Simulation summary

crystal  space group  system  method  remark  result
bare Co(0001) versus methylated amorphous SiO2 (a model of SiOCH), with 2.8 Si-CH3 and 1.4 OH per nm²  -  initial uptake of bis(ethylcyclopentadienyl)ruthenium after the inhibitor ethanol (100 Pa; a layer with a one-molecule gap in each cell wherever it stays), precursor at 10 Pa  transition-state theory on rev-vdW-DF2//r²SCAN+rVV10 (no better than guessing on published processes)  this method missed its lab check on sticking probabilities; first steps on ideal surfaces, not a film's selectivity; one patch of a glass that a learned potential made; the slab may have a lower form; this approach missed its lab check on selectivity; uptake on Co(0001) is rough; uptake on SiOCH is rough  log10 of the uptake rate ratio of Co(0001) to SiOCH at 250 °C 4.1; log10 of the uptake rate ratio of Co(0001) to SiOCH at 350 °C 2.8
gas-phase reaction BiMe2(NiPr2) → BiMe2 + NiPr2  -  -  r²SCAN-D4//PBE0-D3(BJ)  not checked against measurements  bond dissociation enthalpy at 298 K 149.9 kJ mol⁻¹
gas-phase reaction [BMeCl2]2 → 2 BMeCl2  -  -  CCSD(T)//PBE0-D3(BJ)  not checked against measurements; the dimer is a loose pair  enthalpy of dissociation at 298 K 11.0 kJ mol⁻¹
bromellite (beryllium monoxide)  -  vanadium dopant on a beryllium site, with the pure elements as reservoirs  HSE  a hybrid suits this metal reservoir poorly; not checked against measurements  formation energy (charge -1, Fermi level at VBM) 11.28 eV; formation energy (charge -2, Fermi level at VBM) 20.16 eV; formation energy (charge -3, Fermi level at VBM) 29.31 eV
bare Pt(111)  -  Cl atom (in Cl2MoO; bonded to Mo; one of 2 alike) of the adsorbed product of the step MoO2Cl2 → MoOCl2* + O*, coverage 0.94 per nm²  r²SCAN ΔSCF on r²SCAN+rVV10 geometries  its lab check passed, but had no case like this; the program warned about the relaxation's electronic state; the product may have lower forms  Cl 2p3/2 core-electron binding energy (CEBE) from E_F on a scale anchored to one measured line 197.89 eV
anatase titanium(IV) oxide  I41/amd, #141  phosphorus dopant on a titanium site  r²SCAN  -  Bader charge of the P atom in charge state +1 3.76 e
amorphous In-Ga-Zn oxide (In:Ga:Zn = 3:1:1)  -  O atom (neighbours Zn at 1.96 Å (which has 4 O), Zn at 2.03 Å (4 O), In at 2.22 Å (4 O), In at 2.23 Å (5 O); 2.38 Å from the defect) at interstitial H (charge -1; as H on metal; nearest metals In at 1.9 Å, In at 2.0 Å, In at 2.7 Å, Zn at 2.9 Å and In at 3.2 Å)  r²SCAN  not checked against measurements; a learned potential made the glass; usually not the lowest form at this charge; includes a lasting rearrangement of the glass; without the cell's charged background, about 0.2 eV higher per unit of positive charge; with the core hole its sign may differ  initial-state oxygen 1s core-electron binding energy minus its mean value in the film without defects -0.06 eV; initial-state chemical shift of the O 1s XPS binding energy from the same atom's defect-free value -0.42 eV
4H-carborundum  -  aluminum dopant on a carbon site, 4H polytype, hexagonal (h) C site, charge -1  GGA-PBEsol  from a small supercell, whose images affect the defect strongly  d(Al–Si) for the 3 closest Si atoms 2.17 Å; Al–Si stretching force constant for the 3 nearest Si neighbors 16.8 eV/Å²; distance between Al and its 4th closest Si neighbour 2.20 Å; spring constant along the line from aluminum to the 4th closest silicon atom 15.0 eV/Å²
Zn-doped GaAs (F-43m, 6.9×10²⁰ cm⁻³, 3.12% of Ga sites substituted)  -  periodic array of neutral dopants, at the undoped r2SCAN lattice, no spin-orbit coupling  HSE06 on r²SCAN geometries  this method missed its lab check  computed bandgap shift of the undoped host with the same number of holes and a uniform compensating background -0.017 eV; increase in the optical gap ΔE_g,opt (undoped host, equal hole density in jellium) 0.424 eV; optical effective mass of the undoped host with the same number of holes in a jellium background 0.401 m₀; unscreened plasmon energy of the undoped host at matched hole density in a homogeneous neutralizing background 1.54 eV
C solute at the Σ3 (111)[1-10] STGB in fcc Rh  -  one solute atom per 0.75 nm²  r²SCAN  only its sign was checked against measurements; the host has moments that may be an artifact  change in ideal work of separation per segregant atom, Rice-Wang thermodynamic model, segregant remaining at its as-fractured site (negative if embrittling) -0.37 eV; solute-induced change in work of separation, without solute migration to a more stable surface site -0.08 J m⁻²
vacancy-compensated Hf-doped rocksalt Al0.75Sc0.25N (Hf on 6.25% and vacancies on 2.08% of all cation sites)  -  stress-free, one quasi-random Al32Sc12Hf3N48 cell  HSE06 on r²SCAN+rVV10 geometries  the same calculation in r2SCAN+rVV10 missed its lab check  energy relative to the wurtzite-type (B4) structure 118.7 meV per formula unit
Ir  Fm-3m  Bi on Ir's site at the 1/2⟨110⟩ 60° dislocation, Burgers vector 1/2⟨110⟩, line along ⟨110⟩, glide plane (111), one defect per 8.1 Å of line  RPBE on PBEsol geometries  the same calculation in r2SCAN missed its lab check in other metals  defect–dislocation binding energy, positive for attraction 1.83 eV
Ti adatom adsorbed above the outer S atomic plane of free-standing monolayer Janus 2H-WSSe  -  -  dielectric-dependent range-separated hybrid r²SCAN  -  preferred charge state when the Fermi level lies at the middle of the band gap 0.00 e; highest accessible stable charge state q 2 e; most negative stable charge state 0.00 e
Si dangling bond back-bonded to three Si atoms near the interface of a Si(001)/SiO2/HfO2 stack  -  0.7 Å into the Si from interface 4, the lower (001) face of Si against SiO2  r²SCAN  one site in one model; shallow levels aren't counted  charge state of lowest formation energy with E_F at the silicon valence band edge 0.00 e; charge state of lowest formation energy at the Si conduction band minimum -1 e
HCO adsorbed on Ru(0001) precovered with 1.9 (EtCp) per nm²  -  1.59 nm² cell  RPBE//rev-vdW-DF2  the same calculation in rev-vdW-DF2 missed its lab check on clean surfaces; an adsorbed state may be short-lived  formation energy referenced to gas-phase CH4, H2O and H2 2.35 eV
amorphous phase of In-Ga-Zn-O with 2:1:1 cation stoichiometry  -  O atom (neighbours Ga at 1.86 Å (which has 4 O), In at 2.25 Å (4 O), Zn at 2.25 Å (4 O), In at 2.29 Å (6 O); 2.45 Å from the defect) at an O vacancy (charge 0; the missing O was bonded to 1 In, 1 Ga and 1 Zn; nearest metals Ga at 1.5 Å, In at 1.7 Å, Zn at 2.0 Å, Ga at 3.1 Å and Zn at 3.5 Å)  LAK ΔSCF on r²SCAN geometries  not checked against measurements; a learned potential made the glass  oxygen 1s core-level binding energy minus its mean value in the film without defects 0.16 eV